Within revTPSS, BFO (R-3c, rhombohedral) (remark: doubtful: it includes the strain energy of another functional's geometry) is found to have a formation energy from the elements of -1.19 eV atom⁻¹.
La3AlC (Pm-3m) was studied in LAK, where its formation energy from the elements equals -0.32 eV atom⁻¹.
Li2MgZrSe4 (P2/m, monoclinic) was studied in hybrid DFT (HSE06), where its formation energy from the elements equals -1.47 eV atom⁻¹.
Within MS2, Al3BN2P2 (P-4m2, tetragonal) is found to have a formation energy from the elements of -0.86 eV atom⁻¹.
Within DFT-LDA, Mg2TeF2 (I4/mmm, tetragonal) (remark: doubtful: it includes the strain energy of another functional's geometry) is found to have a formation energy from the elements of -2.40 eV atom⁻¹.
CaRu2Al3 (P4/mmm, tetragonal) was studied in r2SCAN+rVV10, where its formation energy from the elements equals -0.53 eV atom⁻¹.
LiInSi2O6 (C222, orthorhombic) was studied in MACE-MPA-0+D3(BJ) (machine-learned potential), where its formation energy from the elements equals -2.54 eV atom⁻¹.
MgMo2Rh3 (P4/mmm, tetragonal) was studied in DFT (r2SCAN), where its formation energy from the elements equals -0.27 eV atom⁻¹.
CaB2ZrS3O3 (P1, triclinic) was studied in DFT (r2SCAN), where its formation energy from the elements equals -2.18 eV atom⁻¹.
Within hybrid DFT (HSE06), Sn5SSe2Te2 (R3m, rhombohedral) is found to have a formation energy from the elements of -0.33 eV atom⁻¹.
Within hybrid DFT (HSE06), Pt7In (Fm-3m, cubic) is found to have a formation energy from the elements of -0.26 eV atom⁻¹.
Ti3GaC (Cmcm, orthorhombic) was studied in DFT (r2SCAN), where its formation energy from the elements equals -0.79 eV atom⁻¹.